First-principles data

| Crystal | Space group | Theory | Energy of formation [eV/atom] | experiment |
|---|---|---|---|---|
| AlPO4 | P2/c | DFT (r2SCAN) | -2.56 | AlPO4 (berlinite, P3121): formation enthalpy = -1733.4 kJ/mol (298.15 K) |
| ScAgSe2 | R-3m | DFT (r2SCAN) | -1.25 | - |
| Cr2CsOS2 | P4/mmm | DFT-PBE | -1.14 | - |
| Zn5Ca | P6/mmm | DFT (r2SCAN) | -0.27 | formation enthalpy = -138.1 kJ/mol (ξ) |